[r2SCAN] Ni4Sc7Y3 in C2/m: plasma frequency = 2.05 eV, RMS Fermi velocity = 2.22 ×10⁵ m/s, ρ·λ = 27.1 ×10⁻¹⁶ Ω m², minimum plasma energy ħω_p = 1.36 eV, maximum plasma energy ħω_p = 2.66 eV, resistivity–mean free path product along the best axis = 16.8 ×10⁻¹⁶ Ω m²